Computed values

A scandium–nitrogen defect pair (Sc_Al–N_i) in aluminum nitride (AlN) (charge +2, spin 1/2, about Cs symmetry, nucleus: N with 4 Al at 1.84 to 1.91 Å, 3.02 Å from the atom with the most spin, mean of 2 alike) was studied in DD-PBE0 on HSE06 geometries, where its ¹⁴N Fermi contact hyperfine constant equals 2.19 MHz, its nitrogen-14 anisotropic hyperfine parameter (A∥ − a)/2 equals 0.97 MHz and its Voronoi spin population of the atom equals 0.016 electrons.
Within DD-PBE0 on HSE06 geometries, a carbon–vacancy defect pair (C_N–V_B) in boron nitride (BN) in F-43m (charge -1, spin 1/2, about Cs symmetry, nucleus: N with 3 B at 1.48 to 1.50 Å, 2.76 Å from the atom with the most spin) is found to have a ¹⁴N Fermi contact hyperfine constant of -12.4 MHz, a nitrogen-14 anisotropic hyperfine parameter (A∥ − a)/2 of -2.88 MHz, a ¹⁴N nuclear quadrupole coupling constant of -2.45 MHz and a Voronoi spin population of the atom of -0.046 electrons.